- NbNi8 [I4/mmm]: BEEF-vdW density of states within about 0.2 eV of the Fermi energy 1.229 states/eV per atom, spin polarisation near the Fermi level -26.56 %, maximum local spin moment 0.158 Bohr magnetons
- VW5Mo6 intermetallic [Immm], Nb_Mo center (next to 2 V and 6 W), sublattice concentration 1/12: r2SCAN+SOC (remark: doubtful: it includes the strain energy of another functional's geometry) substitution energy E_sub -0.05 eV
- magnesium aluminate spinel, Ti_Mg center, sublattice concentration 1/8: evGW0@r2SCAN theoretical widest DOS gap near the Fermi level EF 5.284 eV, theoretical E_LUMO − E_HOMO 3.024 eV
- magnesium mercury zinc sulfide (MgHgZnS3) [P3m1], Bi_Hg center (site 2 of 2), sublattice concentration 1/8: DFT-LDA (remark: doubtful: the moment doesn't fit the electron count, so bands are partly filled on this k-mesh) theoretical widest DOS gap near the Fermi level EF 0.685 eV, theoretical E_LUMO − E_HOMO 0.000 eV